First-principles data

* SiO2 on Si0.75Ge0.25(110) pseudomorphic to Si, Si dangling bond (backed by three Si, a centre of the Pb family) near the interface, 0.7 Å into the Si0.75Ge0.25 from interface 2, total charge 0, reaction: Si-H → bare Si + H in a nearby bond: r²SCAN + harmonic transition-state theory (remark: one path at one site in one model; only H's modes are counted; no tunnelling; the same calculation in HSE06 missed its lab check) KIE (kH/kD) of the forward reaction at 125 °C 2.0, KIE (kH/kD) of the forward reaction at 400 °C 1.7, deuterium kinetic isotope effect (kH/kD) for the backward reaction at 125 °C 1.9, deuterium kinetic isotope effect (kH/kD) for the backward reaction at 400 °C 1.6
* Si• with Ge, O and Si back bonds near the interface of HfO2/SiO2 on Si0.75Ge0.25(001) coherently strained to Si, 0.6 Å into the Si0.75Ge0.25 from interface 1, the upper (001) face of Si0.75Ge0.25 against SiO2, total charge 0, reaction: Si-H + NH3 → Si-NH2 + H2: r²SCAN + harmonic transition-state theory (remark: one path at one site in one model; an end point may not be fully relaxed; only H's modes are counted; no tunnelling; not checked against measurements) KIE (kH/kD) of the forward reaction at 125 °C 2.7, KIE (kH/kD) of the forward reaction at 400 °C 1.9
* V_O defect in the interface region of a-SiO2 on a-InGaZnO4, 0.7 Å into the amorphous InGaZnO4 from interface 2, total charge +1, reaction: H in the O vacancy → the vacancy + H on a nearby anion: r²SCAN + harmonic transition-state theory (remark: one path at one site in one model; the reactants have a lower arrangement; only H's modes are counted; no tunnelling; not checked against measurements) KIE (kH/kD) of the forward reaction at 125 °C 2.2, KIE (kH/kD) of the forward reaction at 400 °C 1.7
* C dangling bond (backed by three Si) near the interface of nitrided SiO2 on 4H-SiC(11-20), 0.7 Å into the 4H-SiC from interface 2, total charge 0, reaction: C• + H2 → C-H + H: r²SCAN + harmonic transition-state theory (remark: one path at one site in one model; only H's modes are counted; no tunnelling; the same calculation in HSE06 missed its lab check) KIE (kH/kD) of the forward reaction at 125 °C 3.6, KIE (kH/kD) of the forward reaction at 400 °C 2.6, deuterium kinetic isotope effect (kH/kD) for the backward reaction at 125 °C 2.4, deuterium kinetic isotope effect (kH/kD) for the backward reaction at 400 °C 1.9